Computed values

DFT-LDA gives ordered Ba0.5Sr0.5Zr0.5Hf0.5O3 in Pmmm, #47 a volume of 14 Å³ per atom.